| Compound | Space group | Theory | Result |
|---|---|---|---|
| monoclinic SbSe₆Ti₂ | C2/m, no. 12 | r2SCAN+rVV10 | net magnetic moment μ 0.0 Bohr magnetons per atom |
| Hf5ZrAl3 | P63/mcm | r2SCAN | wavelength of the dip in R(λ) 600 nm; reflectivity at the dip wavelength 46 % |